Simulation summary

BiS₆Sc₃ (space group P2₁/m, #11) by r2SCAN => mean on-site force constant Φ_ii of Bi 81 N/m, mean on-site force constant Φ_ii of Sc 120 N/m, mean on-site force constant Φ_ii of S 110 N/m
Ag₂MgS₄Sn (space group I-4, #82) by r2SCAN => shortest Sn–S distance 2.41 angstrom, shortest Mg–S distance 2.45 angstrom, shortest Ag–S distance 2.55 angstrom
BaBiFMn (space group P4/nmm, #129) by r2SCAN+rVV10 => per-axis rms displacement of Ba atoms from equilibrium at 298 K 0.102 angstrom, per-axis rms displacement of Mn atoms from equilibrium at 298 K 0.110 angstrom, per-axis rms displacement of Bi atoms from equilibrium at 298 K 0.101 angstrom, per-axis rms displacement of F atoms from equilibrium at 298 K 0.116 angstrom
As₃LaMg₃ (space group R-3, #148), temperature: 600 K by r2SCAN+rVV10 => frequency below which phonons contribute 50% of κ_L 45 cm-1, frequency below which phonons contribute 90% of κ_L 93 cm-1
TiAl3-type InPd₃ by r2SCAN => plasma frequency along the a axis 5.6 eV, c-axis plasma frequency 6.5 eV
Ag₂GaInSe₄ (space group I-4, #82) by r2SCAN+rVV10 => pressure dependence ∂ν_i/∂P of the highest-frequency vibration 6.7 cm-1/GPa, mode gamma of the highest-energy phonon 1.58, lowest mode gamma of vibrations at 50 cm-1 or higher -0.3, incompressibility 57 GPa
lithium metaantimonate (LiSbO₃) (space group Pnna, #52), temperature: 300 K by r2SCAN => cubic anharmonic force as a percentage of the harmonic force at classical thermal displacements 14, four-phonon share of heat-carrying phonon scattering in per cent 14, percentage contribution of tunneling to thermal conductivity 10
CuBC4N4 (space group P-43m) by r2SCAN => maximum Pockels coefficient r_max 9.98 pm/V, largest EO figure of merit n³r 55.0 pm/V, maximum electro-optic figure of merit n³r/ε (ε along the field) 16.7 pm/V, refractive index 1.767
LiBaAs (space group P-6m2) by r2SCAN + SOC (remark: The undoped crystal's own electrons and holes change the coefficient by 10 μV/K or more up to 10¹⁸ per cm³ at 900 K, and the second set's often at heavier doping and lower temperature too. Those values hang on the gap, and on giving electrons and holes the same relaxation time. r2SCAN usually makes a gap too narrow. HSE06 gives these bands a gap of 1.20 eV) => intrinsic electrical conductivity divided by the relaxation time at 600 K 0.00034 ×10¹⁸ per Ω m s, intrinsic electrical conductivity divided by the relaxation time at 900 K 0.016 ×10¹⁸ per Ω m s
BaP₂S₈U (space group P4₂/mbc, #135), temperature: 300 K by r2SCAN+rVV10 => frequency below which phonons contribute 50% of κ_L 29 cm-1, frequency below which phonons contribute 90% of κ_L 60 cm-1
Sc₃Si₅ (space group P-62m, #189) by r2SCAN => high-energy cut-off of the phonon spectrum 53 meV
BaNaO₇ScSi₂ (space group P2₁/m, #11) by r2SCAN => wavenumber of the highest-lying longitudinal polar phonon 1103 cm-1
CaAu2GeS4 (space group I222) by r2SCAN (remark: signs depend on the cell's orientation) => SHG tensor component d14 -8.75 pm/V
plattnerite (lead(IV) oxide) by r2SCAN + SOC (remark: The undoped crystal's own electrons and holes change the coefficient by 10 μV/K or more up to 10²⁰ per cm³ at 300 K, up to 10²¹ at 600 K and up to 10²¹ at 900 K, and the second set's often at heavier doping and lower temperature too. Those values, of which some even have their sign reversed, hang on the overlap, and on giving electrons and holes the same relaxation time. r2SCAN can close a real gap. HSE06 gives these bands a gap of 0.07 eV) => intrinsic electrical conductivity divided by the relaxation time at 300 K 9.3 ×10¹⁸ per Ω m s, intrinsic electrical conductivity divided by the relaxation time at 600 K 15 ×10¹⁸ per Ω m s, intrinsic electrical conductivity divided by the relaxation time at 900 K 21 ×10¹⁸ per Ω m s
Ba5SrTe6 (space group C2/m) by r2SCAN+rVV10 => per-axis rms displacement of Ba atoms from equilibrium at 298 K 0.114 angstrom, per-axis rms displacement of Sr atoms from equilibrium at 298 K 0.118 angstrom, per-axis rms displacement of Te atoms from equilibrium at 298 K 0.115 angstrom
Hf₃O₈Zr (space group P-1, #2) by r2SCAN => % change in a per 1% change in cell volume 0.41, per cent change in b-axis length for a unit-cell volume change of 1 per cent 0.55, percent c-axis strain at 1% volumetric strain 0.07